{"formula": "an N dangling bond (backed by two Si) near the interface of Si3N4 on the polar faces of GaN", "case": "2.4 Å into the amorphous Si3N4 from interface 2, the N face, (000-1), of GaN against Si3N4, total charge 0, reaction: N-H + H′2 → N-H′ + HH′", "xc": "RPBE", "remark": "one path at one site in one model; an end point may not be fully relaxed; not checked against measurements", "energy of the final state relative to the neutral passivated site alone and H2 in the gas [eV]": 0.83}
{"formula": "•N≡Si2Al center near the Si3N4 interface with polar Al0.25Ga0.75N surfaces", "case": "1.2 Å into the amorphous Si3N4 from interface 1, the metal face, (0001), of Al0.25Ga0.75N against Si3N4, total charge 0, reaction: N-H + H′2 → N-H′ + HH′", "xc": "HISS", "remark": "one path at one site in one model; an end point may not be fully relaxed; the path dips below its end; not checked against measurements", "energy of the final state relative to the neutral passivated site alone and H2 in the gas [eV]": 1.29}
{"formula": "Si_2O≡Si dangling bond near the Si(001)/HfO2 interface", "case": "0.6 Å into the Si from interface 2, the lower (001) face of Si against HfO2, total charge 0, reaction: Si-H + H′2 → Si-H′ + HH′", "xc": "r2SCAN+rVV10", "remark": "one path at one site in one model; the products have a lower arrangement; the same calculation in HSE06 missed its lab check", "energy of the final state relative to the neutral passivated site alone and H2 in the gas [eV]": 0.72}
{"formula": "an O dangling bond (backed by one Si) near the interface of SiO2 on Si0.75Ge0.25(001) strained to Si", "case": "5.3 Å into the amorphous SiO2 from interface 1, total charge 0, reaction: O-H + H′2 → O-H′ + HH′", "xc": "r2SCAN+rVV10", "remark": "one path at one site in one model; the products have a lower arrangement; the same calculation in HSE06 missed its lab check", "energy of the final state relative to the neutral passivated site alone and H2 in the gas [eV]": -0.01}
{"formula": "germanium dangling bond back-bonded to three oxygen atoms near the interface of GeO2 with Ge(001)", "case": "3.7 Å into the amorphous GeO2 from interface 2, total charge 0, reaction: Ge-H + H′2 → Ge-H′ + HH′", "xc": "RPBE", "remark": "one path at one site in one model; the products have a lower arrangement; not checked against measurements", "energy of the final state relative to the neutral passivated site alone and H2 in the gas [eV]": 0.62}